DFT results

Formula  Space group  Case  Theory  Surface energy [J/m²]
Sr2CaWO6  P21/c  (10-1) surface  r2SCAN  1.19